First-principles data

Compound, Symmetry, Theory, Remark, E_form [eV/atom]
GeSi2C2Sn, Cm, SevenNet-0 (machine-learned potential), doubtful: it relaxed to a cell whose proportions differ from the given one's by over 8%, 0.33